Calculated properties

compound & space group & method & result \\
\hline
SnPN3 & P2_1 & r2SCAN & formation energy -0.12 eV per atom \\
BeSiAsP & I2_12_12_1 & r2SCAN & bulk modulus 91 GPa \\